When NbC (Fm-3m) is measured, the density is 7.8 g/cm³ (face-centred cubic) and the cohesive energy is 384 kcal/mol. At the r2SCAN level, rocksalt NbC in Fm-3m shows a volumetric mass density of 7.74 g/cc, an energy relative to the most stable decomposition products of 4 meV/atom, a crystal binding energy relative to isolated atoms of 7.65 eV per atom and a N(EF) of 0.35 per eV per atom.
When SnF2 (C2/c) is measured, the cohesive energy is 3.81 eV per atom (heats of formation). When SnF2 (monoclinic, C2/c) is measured, the density is 4.8749 g/cm³ (single crystal, 293 K, buoyancy). At the r2SCAN level, SnF2 in P-421m shows a volumetric mass density of 3.90 g/cc and a crystal binding energy relative to isolated atoms of 4.06 eV per atom.